First-principles data

r2SCAN with HSE06 band edges run on Zr on BeTe(001) (remark: this method failed a lab check: a barrier's change between two contacts on one III–V crystal; this method failed a lab check: a barrier's change between two nitrides or other such compounds on Si or Ge) finished: Ec − EF at the interface = 1.89 eV, EF − Ev at the interface = 0.52 eV
r2SCAN with HSE06 band edges run on LaH2 on AlN(0001) (remark: this method failed its lab check) finished: Ec − EF at the interface = 0.74 eV, EF − Ev at the interface = 4.86 eV